A (110)-oriented slab of Mn2Fe3Co2 (thickness ≈ 11 Å, indices referred to the ordered cell, Pd substituted for the outermost Co) was studied in EV93, where its net magnetic moment equals 1.88 μB per atom. Co2Pt2Ni3 [#12] was studied in PBEsol+SOC, where its net magnetic moment equals 0.87 μB per atom. Within HSE06 hybrid DFT, the CoNi4(001) surface [#87] (film thickness 6.9 Å) (remark: doubtful: the cells may be in different spin or electronic states, so their differences needn't come from the stated change) is found to have a net magnetic moment of 1.10 μB per atom. the CoPdNi2(11-20) surface [#156] (film thickness 3.9 Å) was studied in HSE06 hybrid DFT (remark: doubtful: the run may have ended in a false, metastable or unconverged electronic or spin state), where its net magnetic moment equals 1.07 μB per atom. Within r2SCAN meta-GGA, Mn2SnPb3 [#42] is found to have a net magnetic moment of 1.17 μB per atom. Within HSE06 hybrid DFT, the PtNi8(100) surface [#139] (film thickness 3.7 Å) (remark: doubtful: the cells may be in different spin or electronic states, so their differences needn't come from the stated change) is found to have a net magnetic moment of 0.93 μB per atom. Within PBEsol+SOC, GdCuGa3 [#107] is found to have a net magnetic moment of 1.39 μB per atom. the K2AuCoO4(010) surface [#38] (film thickness 4.4 Å) was studied in HSE06 hybrid DFT, where its net magnetic moment equals 0.25 μB per atom. Within GGA-PBEsol, the CoPd2(001) surface [#12] (film thickness 5.9 Å) is found to have a net magnetic moment of 0.92 μB per atom. Co2Ni [#139] was studied in r2SCAN meta-GGA, where its net magnetic moment equals 1.44 μB per atom. RhWO5 [#51] was studied in r2SCAN meta-GGA, where its net magnetic moment equals 0.10 μB per atom. the BaVAs2O8(100) surface [#12] (film thickness 8.2 Å) was studied in r2SCAN meta-GGA, where its net magnetic moment equals 0.08 μB per atom. NdO2 [C2/m] was studied in HSE06 hybrid DFT, where its net magnetic moment equals 1.00 μB per atom. Within r2SCAN meta-GGA, the IrCoGa2(110) surface [#123] (film thickness 6.3 Å) is found to have a net magnetic moment of 0.37 μB per atom. Within PBEsol+SOC, KCo2Se2 [#139] is found to have a net magnetic moment of 0.34 μB per atom. Within AM05, TiRh2Co [#12] is found to have a net magnetic moment of 0.05 μB per atom. Within HSE06 hybrid DFT, the RbEuS2(11-20) surface [#166] (film thickness 6.2 Å) is found to have a net magnetic moment of 1.50 μB per atom. A (100)-oriented slab of VZnGa2 (with a thickness of about 9 Å) was studied in HSE06 hybrid DFT, where its net magnetic moment equals 0.45 μB per atom. the Sc2Co3Ga(10-10) surface [#194] (film thickness 4.3 Å) was studied in HISS, where its net magnetic moment equals 0.71 μB per atom. the MnGa2O4(010) surface [#12] (film thickness 7.5 Å) was studied in BEEF-vdW (remark: not the ground state), where its net magnetic moment equals 0.71 μB per atom. the CoCu2Al4(11-20) surface [#166] (film thickness 6.9 Å) was studied in GGA-PBEsol, where its net magnetic moment equals 0.12 μB per atom. CrNiRh2 [#123] was studied in OFR2 (remark: doubtful), where its net magnetic moment equals 0.22 μB per atom. CoCu8 [#139] was studied in HSE06 hybrid DFT, where its net magnetic moment equals 0.21 μB per atom. Within HSE06 hybrid DFT, IrCo8 [#139] is found to have a net magnetic moment of 1.82 μB per atom. Within HSE06 hybrid DFT, the ZrCoPt2(100) surface [#139] (film thickness 3.9 Å) is found to have a net magnetic moment of 0.34 μB per atom. Within GGA-PBEsol, the Co2PtSi2(100) surface [#127] (film thickness 6.6 Å) is found to have a net magnetic moment of 0.15 μB per atom. Within optPBE-vdW, WCo3 [#139] is found to have a net magnetic moment of 0.07 μB per atom. Within DFT-LDA, the CoCrAs2(100) surface [#31] (film thickness 3.5 Å) is found to have a net magnetic moment of 0.55 μB per atom. Pd4Mn5PtNi4 [#38] was studied in r2SCAN meta-GGA (remark: not the ground state), where its net magnetic moment equals 1.78 μB per atom. The (010) surface of Mn2HfWO8 [Cmmm] (3.5 Å film) was studied in r2SCAN+rVV10 (remark: not the ground state), where its net magnetic moment equals 0.67 μB per atom. SrCoAsO6 [#149] was studied in GAM, where its net magnetic moment equals 0.22 μB per atom. NiCo2Pd [#156] was studied in HSE06 hybrid DFT, where its net magnetic moment equals 1.20 μB per atom.